Computed values

formula & system & theory & remark & initial-state In 1s binding-energy shift (relative to its element's mean in the defect-free film) [eV] & initial-state In 1s binding-energy shift (relative to the same atom without the defect) [eV] \\
\hline
a-InGaZnO$_4$ (low density, 4.75 g/cc) & In atom (bonded to 5 O; to 4 O without the defect; 2.97 Å from the defect) at an O vacancy (charge +2; the missing O was bonded to 1 In and 1 Ga; nearest metals In at 2.4 Å, Ga at 2.5 Å, In at 3.0 Å, Ga at 3.3 Å and Zn at 3.3 Å) & DFT-r2SCAN & not checked against measurements; a learned potential made the glass; includes a lasting rearrangement of the glass; without the cell's charged background, about 0.2 eV higher per unit of positive charge; with the core hole its sign may differ & 0.26 & 0.09 \\